First-principles data

| compound | space group | case | method | remark | result |
|---|---|---|---|---|---|
| MgSm₂Se₄ | Fd3̄m | - | r2SCAN | 4f moments left out | net spin moment 0.00 Bohr magnetons per atom |
| FeTaB₃ | Cmcm | (131) surface plane | PET-MAD | - | E_ads(H₂O, molecular) (MLIP energies and geometries) -0.93 eV |
| TaCu₂KSe₄ | Ama2 | - | r2SCAN | - | bulk modulus B 23 GPa |
| WZn₇Cd₂₄O₃₂ | Cm | - | r2SCAN | - | elastic shear modulus 18 GPa; modulus of elasticity 52 GPa |
| Zn₃Te₂Se | Cc | point defect Liᵢ | r2SCAN+rVV10 | - | relaxation volume of one Li interstitial 18.2 Å³; net spin moment change of the simulation cell after inserting one lithium atom 0.00 Bohr magnetons |
| Zr₆N | P3̄1m | - | r2SCAN | - | cell volume per atom 20.7 Å³ per atom |
| AlMg | P4/mmm | - | r2SCAN | - | ΔEf 0.01 eV per atom |
| CrIr5 | C2/m | - | r2SCAN | - | maximum atomic magnetic moment μ_max 2.47 Bohr magnetons; magnetic polarization J 0.00 T; absolute value of the spin polarization at EF 0.00 %; energetic preference for ferromagnetism over the lowest-lying alternative ordering -49 meV per magnetic atom |
| ScSbO₄ | Cmmm | - | HSE06 | - | theoretical minimum direct energy gap 3.47 eV; theoretical energy gap including spin-orbit interaction 3.47 eV |
| Sn₃Pd₅ | Cmmm | - | r2SCAN | - | ΔEf -0.46 eV per atom |
| SnNb₄C₃ | P6₃/mmc | - | r2SCAN | - | mass per unit volume 8.08 g/cm3; energy above the lowest-energy combination of other phases 26 meV per atom; E_coh per atom 7.06 eV per atom; density of states at the Fermi energy 0.42 per eV per atom |
| SnInSb | P3m1 | point defect Sᵢ | r2SCAN+rVV10 | sensitive to the k-mesh | binding energy of a single interstitial S atom 0.05 eV |
| Zn₂MgTe₃ | Imm2 | (100) surface plane | r2SCAN+rVV10 | - | surface energy σ 0.42 J/m² |
| SrCdO2 | Pnma | - | r2SCAN | - | bulk modulus B 106 GPa |
| CoAcC₂ | Amm2 | - | r2SCAN | - | net spin moment 0.00 Bohr magnetons per atom |
| Ba₂TeBr₂ | Pnma | - | r2SCAN+U ΔSCF, scaled to measurement | - | estimated energy of the first Ce³⁺ 4f–5d absorption band 2.93 eV |